formula; symmetry; case; functional; remark; interstitial O–vacancy binding energy without zero-point correction (positive = attractive) [eV]; vacancy trap binding energy for the oxygen interstitial (attraction positive, r2SCAN ZPVE included) [eV]
V2AlC; P63/mmc; O trapped at a vacancy of Al, O next to 2 Al and 2 V; RPBE on rescaled r²SCAN geometries; not checked against measurements; 0.44; 0.45